Calculated properties

YRh2 (P63/mmc), (10-12) surface / r2SCAN+rVV10 / surface energy: 2.04 J/m²
Ir2Si (Pnma), (010) surface / DFT-PBEsol / surface energy: 2.56 J/m²
tetragonal Ag2SiP2 (I-42d), (101) facet / DFT-r2SCAN / surface energy: 0.71 J/m²
orthorhombic BaGa2O4 (Pmmn), (011) facet / DFT-r2SCAN / surface energy: 0.82 J/m²
tetragonal TaFePd6 (P4/mmm), (201) facet / DFT-r2SCAN / surface energy: 1.79 J/m²
tetragonal Mg5Te4S (I-4m2), (100) facet / r2SCAN+rVV10 / surface energy: 0.49 J/m²
chalcopyrite InGaAs2, (102) facet / r2SCAN+rVV10 / surface energy: 0.76 J/m²
Ba2CdTe3 (Pnma), (101) surface / r2SCAN+rVV10 / surface energy: 0.48 J/m²
trigonal Na8Tl7PbNi8F48 (P312), (01-11) facet / DFT-r2SCAN (remark: may be polar) / surface energy: 0.45 J/m²
orthorhombic Zr3RhS (Cmcm), (011) facet / DFT-r2SCAN / surface energy: 1.64 J/m²
Rb2PtC2 (P-3m1), (21-30) surface / r2SCAN+rVV10 / surface energy: 0.45 J/m²
cubic perovskite SrTaO3, (100) facet / DFT-r2SCAN / surface energy: 1.17 J/m²
ErSiO (R-3m), (0001) surface / DFT-r2SCAN / surface energy: 1.08 J/m²
orthorhombic Fe5Ir7 (Cmmm), (061) facet / DFT-r2SCAN / surface energy: 2.36 J/m²
cubic InGa3Sb4 (P-43m), (331) facet / r2SCAN+rVV10 (remark: may be polar) / surface energy: 0.76 J/m²
La2MgAl3 (R-3m), (02-21) surface / r2SCAN+rVV10 / surface energy: 1.25 J/m²
tetragonal AgAu5Si (P4/mmm), (111) facet / DFT-r2SCAN / surface energy: 0.89 J/m²
tetragonal Ta3Ru5B2 (P4/mbm), (100) facet / r2SCAN+rVV10 / surface energy: 3.50 J/m²
Ca3MgSn2O8 (C2/c), (110) surface / DFT-r2SCAN / surface energy: 1.19 J/m²
Zr6AuIn (Pm-3), (210) surface / DFT-r2SCAN / surface energy: 1.80 J/m²
monoclinic Cu4ZnGe2S7 (Cc), (100) facet / DFT-r2SCAN / surface energy: 0.52 J/m²
In4SnS8 (R3m), (11-23) surface / r2SCAN+rVV10 / surface energy: 0.44 J/m²
Cu8Mg4Ge4SbTe15 (Cm), (30-1) surface / DFT-r2SCAN / surface energy: 0.39 J/m²
orthorhombic Ca2Pt8P (Amm2), (131) facet / DFT-r2SCAN / surface energy: 1.51 J/m²
tetragonal CuCd2InS4 (I-4), (103) facet / r2SCAN+rVV10 / surface energy: 0.72 J/m²
CuZnS2 (I-42d), (110) surface / DFT-r2SCAN / surface energy: 0.55 J/m²
tetragonal Ta4NiB (P4/nbm), (210) facet, non-spin-polarized / DFT-r2SCAN / surface energy: 3.16 J/m²
monoclinic Ag2HgSnSeS3 (Cm), (11-1) facet / r2SCAN+rVV10 / surface energy: 0.44 J/m²
orthorhombic ScAsS (Pnma), (211) facet / DFT-r2SCAN / surface energy: 0.64 J/m²
chalcopyrite CuGaS2 (I-42d), (102) surface / DFT-r2SCAN / surface energy: 0.61 J/m²
CuPd5Se8 (C2/m), (101) surface / DFT-r2SCAN / surface energy: 0.39 J/m²
Cu2HgGeTe3S (Cm), (100) surface / r2SCAN+rVV10 / surface energy: 0.48 J/m²